Simulation summary

Compound, Symmetry, Method, Result
Mo4Nd2TlLiO16, "C2/c, No. 15", DFT (r2SCAN), Tl 6s electron count per atom (filled states) 1.9; band center ε_6s − E_VBM of occupied Tl states -1.82 eV; Tl 6p electron count per atom (filled states) 0.4; band center ε_6p − E_VBM of occupied Tl states -3.26 eV; Nd 5d electron count per atom (filled states) 1.1; band center ε_5d − E_VBM of occupied Nd states -3.65 eV
C7H6FNO, "P2_1/c, No. 14", r2SCAN+rVV10, C 2p electron count per atom (filled states) 2.7; band center ε_2p − E_VBM of occupied C states -4.49 eV; H 1s electron count per atom (filled states) 0.6; band center ε_1s − E_VBM of occupied H states -5.95 eV; O 2p electron count per atom (filled states) 4.7; band center ε_2p − E_VBM of occupied O states -2.51 eV
TmIrGe (thulium iridium germanide), "Pnma, No. 62", DFT (r2SCAN), Ge 4p electron count per atom (filled states) 2.9; DOS-weighted average of E − E_F over occupied Ge 4p states -3.77 eV
Sr3BiP (strontium bismuth phosphide), "Pnma, No. 62", r2SCAN+rVV10, Bi 6s electron count per atom (filled states) 1.8; band center ε_6s − E_VBM of occupied Bi states -9.45 eV; Bi 6p electron count per atom (filled states) 4.9; band center ε_6p − E_VBM of occupied Bi states -0.84 eV; P 3p electron count per atom (filled states) 5.0; band center ε_3p − E_VBM of occupied P states -1.03 eV
La2ZrPt3Ge4 (lanthanum zirconium platinum germanide), "P-4m2, No. 115", DFT (r2SCAN), La 5d electron count per atom (filled states) 2.1; DOS-weighted average of E − E_F over occupied La 5d states -2.71 eV; La 4f electron count per atom (filled states) 0.2; DOS-weighted average of E − E_F over occupied La 4f states -1.73 eV; Zr 4d electron count per atom (filled states) 3.0; DOS-weighted average of E − E_F over occupied Zr 4d states -2.10 eV
intermetallic MoGaAl, "P1, No. 1", DFT (r2SCAN), Mo 4d electron count per atom (filled states) 5.5; DOS-weighted average of E − E_F over occupied Mo 4d states -2.15 eV; Ga 4s electron count per atom (filled states) 1.0; DOS-weighted average of E − E_F over occupied Ga 4s states -6.76 eV; Ga 4p electron count per atom (filled states) 2.1; DOS-weighted average of E − E_F over occupied Ga 4p states -3.65 eV
intermetallic La3RhCu, "P2_1/c, No. 14", DFT (r2SCAN), Cu 3d electron count per atom (filled states) 9.7; DOS-weighted average of E − E_F over occupied Cu 3d states -3.27 eV
Ti3Cr3Fe2Li4O16, "P1, No. 1", r2SCAN+U, O 2p electron count per atom (filled states) 5.0; band center ε_2p − E_VBM of occupied O states -3.33 eV
C16H16N2O, "P2_1, No. 4", r2SCAN+rVV10, C 2p electron count per atom (filled states) 2.8; band center ε_2p − E_VBM of occupied C states -4.32 eV; H 1s electron count per atom (filled states) 0.7; band center ε_1s − E_VBM of occupied H states -5.37 eV; O 2p electron count per atom (filled states) 4.7; band center ε_2p − E_VBM of occupied O states -2.57 eV
Ni2Ru2Rh, C2/m, DFT (r2SCAN), Ni 3d electron count per atom (filled states) 8.8; DOS-weighted average of E − E_F over occupied Ni 3d states -2.06 eV; Ru 4d electron count per atom (filled states) 7.2; DOS-weighted average of E − E_F over occupied Ru 4d states -3.26 eV; Rh 4d electron count per atom (filled states) 8.2; DOS-weighted average of E − E_F over occupied Rh 4d states -3.51 eV
Mn3Cr2SbP6O24, "P1, No. 1", r2SCAN+U, Mn 3d electron count per atom (filled states) 5.1; band center ε_3d − E_VBM of occupied Mn states -2.72 eV; Cr 3d electron count per atom (filled states) 4.0; band center ε_3d − E_VBM of occupied Cr states -4.05 eV; Sb 5s electron count per atom (filled states) 0.7; band center ε_5s − E_VBM of occupied Sb states -11.87 eV
NaH2AsO4·H2O, P21/m, r2SCAN+rVV10, H 1s electron count per atom (filled states) 0.4; band center ε_1s − E_VBM of occupied H states -5.92 eV; As 4s electron count per atom (filled states) 0.6; band center ε_4s − E_VBM of occupied As states -8.37 eV; As 4p electron count per atom (filled states) 1.3; band center ε_4p − E_VBM of occupied As states -4.34 eV
CdHF3, "P2_1/c, No. 14", DFT (r2SCAN), Cd 4d electron count per atom (filled states) 10; band center ε_4d − E_VBM of occupied Cd states -4.45 eV; H 1s electron count per atom (filled states) 0.3; band center ε_1s − E_VBM of occupied H states -5.79 eV; F 2p electron count per atom (filled states) 5.7; band center ε_2p − E_VBM of occupied F states -1.77 eV
Ba2Ag2Te3 (barium silver telluride), "C2/m, No. 12", r2SCAN+rVV10, Ag 4d electron count per atom (filled states) 9.9; band center ε_4d − E_VBM of occupied Ag states -3.96 eV; Ba 5p electron count per atom (filled states) 6.0; band center ε_5p − E_VBM of occupied Ba states -13.33 eV; Te 5s electron count per atom (filled states) 1.8; band center ε_5s − E_VBM of occupied Te states -10.53 eV
SrLaPt2Ge4, Amm2, DFT (r2SCAN), Ge 4s electron count per atom (filled states) 1.5; DOS-weighted average of E − E_F over occupied Ge 4s states -8.82 eV; Ge 4p electron count per atom (filled states) 2.9; DOS-weighted average of E − E_F over occupied Ge 4p states -3.26 eV
hexagonal Sn5Ti6, -, DFT (r2SCAN), Ti 3d electron count per atom (filled states) 3.0; DOS-weighted average of E − E_F over occupied Ti 3d states -1.39 eV; Sn 5s electron count per atom (filled states) 1.4; DOS-weighted average of E − E_F over occupied Sn 5s states -7.80 eV; Sn 5p electron count per atom (filled states) 3.0; DOS-weighted average of E − E_F over occupied Sn 5p states -2.98 eV
TiVMo2, P4/mmm, DFT (r2SCAN), Ti 3d electron count per atom (filled states) 2.8; DOS-weighted average of E − E_F over occupied Ti 3d states -1.44 eV; V 3d electron count per atom (filled states) 3.9; DOS-weighted average of E − E_F over occupied V 3d states -1.55 eV; Mo 4d electron count per atom (filled states) 5.4; DOS-weighted average of E − E_F over occupied Mo 4d states -1.92 eV
C6H6N2O2, "P2_1/c, No. 14", r2SCAN+rVV10, C 2p electron count per atom (filled states) 2.5; band center ε_2p − E_VBM of occupied C states -5.43 eV; H 1s electron count per atom (filled states) 0.6; band center ε_1s − E_VBM of occupied H states -6.89 eV; O 2p electron count per atom (filled states) 4.7; band center ε_2p − E_VBM of occupied O states -2.86 eV
LaBe3P3 (lanthanum beryllium phosphide), "Pnma, No. 62", DFT (r2SCAN), La 5d electron count per atom (filled states) 1.9; La 4f electron count per atom (filled states) 0.2; DOS-weighted average of E − E_F over occupied La 4f states -2.02 eV; P 3p electron count per atom (filled states) 3.7; DOS-weighted average of E − E_F over occupied P 3p states -3.00 eV
(NH4)2Zn2P6O18·8H2O, "P-1, No. 2", r2SCAN+rVV10, P 3p electron count per atom (filled states) 1.1; band center ε_3p − E_VBM of occupied P states -5.63 eV; O 2p electron count per atom (filled states) 5.0; band center ε_2p − E_VBM of occupied O states -3.11 eV
Ce3Al4Si6 (cerium aluminum silicide), "P-3m1, No. 164", DFT (r2SCAN), Si 3p electron count per atom (filled states) 3.0; DOS-weighted average of E − E_F over occupied Si 3p states -3.36 eV
intermetallic ScRh4ZnIn2, "P4/mmm, No. 123", DFT (r2SCAN), In 5s electron count per atom (filled states) 1.1; DOS-weighted average of E − E_F over occupied In 5s states -6.55 eV; In 5p electron count per atom (filled states) 2.2; DOS-weighted average of E − E_F over occupied In 5p states -3.48 eV
elpasolite BiKRb2F6, -, DFT (r2SCAN), Bi 6p electron count per atom (filled states) 1.0; band center ε_6p − E_VBM of occupied Bi states -4.07 eV; F 2p electron count per atom (filled states) 5.7; band center ε_2p − E_VBM of occupied F states -2.77 eV
ordered LaMg0.75Zn0.25, "P4/mmm, No. 123", DFT (r2SCAN), La 5d electron count per atom (filled states) 2.7; DOS-weighted average of E − E_F over occupied La 5d states -1.16 eV; La 4f electron count per atom (filled states) 0.1; DOS-weighted average of E − E_F over occupied La 4f states -0.69 eV; Zn 3d electron count per atom (filled states) 9.9; DOS-weighted average of E − E_F over occupied Zn 3d states -7.10 eV